Simulation summary

We ran HSE06 on r2SCAN geometries on an In atom (bonded to 5 O; to 4 O without the defect; 3.68 Å from the defect) at interstitial H (charge -1; as H on metal; nearest metals Ga at 1.8 Å, In at 1.9 Å, Ga at 2.7 Å, Zn at 3.0 Å and In at 3.1 Å) in amorphous InGaZnO4 (remark: such values missed their lab check, which had only other elements; a learned potential made the glass; usually not the lowest form at this charge) and found that its ¹¹⁵In NQCC (C_Q) is -196 MHz.